(cyclopentadienyl)tris(dimethylamido)hafnium adsorbed on clean C54-TiSi2(001) (simulation cell cross-section 1.57 nm²) was studied in r2SCAN+rVV10 (remark: the adsorbed molecule has a nearly broken bond; the slab has a lower form), where its shortest distance from the molecule's Hf to the surface's Si equals 2.68 Å, its shortest distance from the molecule's N to the surface's Ti equals 2.13 Å, its shortest distance from the molecule's C to the surface's Ti equals 2.49 Å, its elongation of the molecule's most stretched Hf-C bond on adsorption equals 63 % and its net Bader charge of the adsorbed molecule equals -0.53 e.